DFT results

- PdAlCr₄S₈ (I4̄m2, No. 119), at T = 300 K: DFT-r2SCAN κ_lat (a axis) 9.2 W/m·K, LTC along the b-axis 9.2 W/m·K, c-axis phonon thermal conductivity kph 9.0 W/m·K